PBEsol on r2SCAN geometries predicts that V substituted at the W position in non-crystalline W4N (site-averaged) (remark: not checked against measurements; a learned potential made the glass; sites were chosen for an easy hop of the host's atom) has a vacancy-mediated migration barrier into an adjacent W vacancy of 0.55 eV.

r²SCAN predicts that a Zn atom (bonded to 5 O; 3.12 Å from the defect) at interstitial H (charge -1; as a hydroxyl; nearest metals Zn at 2.4 Å, Zn at 2.4 Å, Ga at 2.5 Å, Zn at 2.9 Å and Zn at 3.1 Å) in non-crystalline Ga-Zn oxide of metal composition Ga:Zn = 1:2 (remark: such values missed their lab check; a learned potential made the glass; metals trap two of the electrons, and in HSE06 such forms are almost never as stable as charge +1; includes a lasting rearrangement of the glass) has a ⁶⁷Zn quadrupole coupling C_Q (eQV_zz/h) of 15.5 MHz and a η (EFG) of 0.50.

r²SCAN gives an O atom (bonded to 3 In; 2.05 Å from the defect) at interstitial H (charge +1; as a hydroxyl; nearest metals In at 2.4 Å, In at 2.6 Å, Ga at 2.8 Å, In at 2.8 Å and In at 3.0 Å) in non-crystalline In-Ga oxide of metal composition In:Ga = 3:1 (remark: not checked against measurements; a learned potential made the glass; includes a lasting rearrangement of the glass; without the cell's charged background, about 0.2 eV higher per unit of positive charge; with the core hole its sign may differ) an initial-state O 1s core-level shift (CLS) from the mean O binding energy in the defect-free film of -0.09 eV and a ΔE_B(O 1s, initial state) with respect to the same site in the defect-free cell of 0.08 eV.

LAK on r2SCAN geometries predicts that an O atom (bonded to 3 In at 2.08 to 2.13 Å) in amorphous mixed oxide of indium, gallium and zinc in the atomic proportions 10:1:1 (defect-free quenched configuration #5) (remark: such values missed their lab check; a learned potential made the glass) has a nuclear quadrupole coupling constant C_Q of ¹⁷O of 4.08 MHz.

HSE06 gives the sodium-sodium pair (NaZn–NaZn) in wurtzite ZnO (charge -1, spin 1/2, about Cs symmetry, nucleus: Na with 4 O at 2.14 to 2.27 Å, part of the defect, 2.27 Å from the atom with the most spin) (remark: the isotropic part lacks core polarization) an isotropic part of the sodium-23 hyperfine tensor of -4.69 MHz and a b(²³Na) [A∥ = a + 2b] of 4.13 MHz.

B3LYP-D4/C-PCM gives TS2 for Si–O bond cleavage in Si(OH)2F-OSiH3 (SiO2 cluster model) by aqueous HF2⁻ (4 further explicit waters, etchant at 1 mol/L, associative path; at this point: H transfer) a Si(central)–O(leaving) bond length of 1.886 angstrom and an imaginary frequency magnitude of 151 cm⁻¹.

HSE06 on r2SCAN geometries gives a Zn atom (neighbours O at 1.86 and 1.94 Å; H at 1.65 Å; nearest metal Ga at 2.68 Å; 1.58 Å from the defect) at an O vacancy holding one H (charge 0; as H on metal; the missing O was bonded to 1 Ga and 3 Zn; nearest metals Zn at 1.6 Å, Ga at 1.9 Å, Zn at 2.3 Å, Zn at 2.3 Å and Ga at 3.2 Å) in non-crystalline Ga-Zn oxide of metal composition Ga:Zn = 1:5 (remark: not checked against measurements; a learned potential made the glass; it may ionize in a larger cell; the isotropic part lacks core polarization; this form is never the stable one in HSE06) a ⁶⁷Zn isotropic hf coupling of -35.5 MHz, a ⁶⁷Zn hyperfine principal value (smallest in magnitude) of -28.2 MHz, an intermediate-magnitude principal component of the zinc-67 hyperfine interaction of -34.5 MHz and a largest-magnitude principal value of the ⁶⁷Zn hyperfine tensor of -43.8 MHz.

harmonic transition-state theory on optB88-vdW//rev-vdW-DF2 gives the reaction AlH3(N(CH3)3)* → AlH2(N(CH3)3)* + H* on Al/Sc-terminated Al3Sc(111) precovered with 2.5 (MeCp) per nm² (2.03 nm² cell) (remark: the same calculation in rev-vdW-DF2 missed its lab check on clean surfaces' barriers; the surface itself rearranges; the layer rearranges into a higher form than its reference, and a lower one may exist; it may split as it lands; may include a further rebuilding of the surface; may be too fast, as any rise to the separated fragments isn't counted) a decadic logarithm of the forward rate coefficient in s⁻¹ at 200 °C of 8.8, a decadic logarithm of the forward rate coefficient in s⁻¹ at 300 °C of 9.3 and a decadic logarithm of the forward rate coefficient in s⁻¹ at 400 °C of 9.7.

LAK ΔSCF on r2SCAN geometries predicts that an In atom (with a share of the trapped electrons; neighbours O at 2.09, 2.11 and 2.14 Å; nearest metal In at 2.76 Å; 1.99 Å from the defect) at an O vacancy with one H 3.4 Å away (charge -1; as H on metal; the missing O was bonded to 3 In and 1 Ga; the metals nearest to the vacant site are In at 1.5 Å, In at 2.0 Å, Ga at 2.2 Å, In at 3.3 Å and Ga at 3.6 Å) in amorphous In-Ga oxide (In:Ga = 1:1) (remark: not checked against measurements; a learned potential made the glass; metals trap two of the electrons, and in HSE06 such forms are almost never as stable as charge +1; without the cell's charged background, about 0.2 eV higher per unit of positive charge) has an In 3d BE shift vs. mean In BE of the defect-free film of -0.29 eV.

TASK gives near-interfacial V_O in an amorphous Hf0.5Zr0.5O2/SiO2 bilayer, both layers amorphous (within non-crystalline Hf0.5Zr0.5O2, 1.2 Å from interface no. 1) (remark: one site in one model; a metastable level in HSE06; the same calculation in HSE06 missed its lab check) a Fermi level above the amorphous Hf0.5Zr0.5O2 VBM at which charge states +1 and 0 have equal formation energy of 3.44 eV.

r2SCAN+rVV10 on rev-vdW-DF2 geometries gives an ordered monolayer of C6H6O (R-OH → RO* + H*, R = phenyl, H* on a surface anion) on clean (110) facet of RuO2 (2-molecule cell, 3.4 molecules/nm²) (remark: not checked against measurements; r2SCAN+rVV10's magnetism here may be an artefact) a work function of the unfunctionalized surface of 5.62 eV.

HSE06 predicts that an O vacancy with 2 N in place of 2 O beside it near the interface of amorphous Al2O3 on β-Ga2O3(-201) (1.1 Å deep, β-Ga2O3 side of interface 1) (remark: one site in one model; involves a charge at which two N have bonded as N2 or its anion; the defect moves or rebonds away from this site) has a total spin moment in charge state +4 of 0.00 μB.